Crystal  System  Theory  Remark  Distance of closest approach (at 300 eV) [Å]  Distance of closest approach (at 1000 eV) [Å]  Distance of closest approach (at 3000 eV) [Å]
isolated Mo⁰–Re⁰ atom pair  lowest state found, impact parameter b = 0, vs. E_cm  scalar-relativistic r²SCAN  not checked against measurements  0.941  0.714  0.525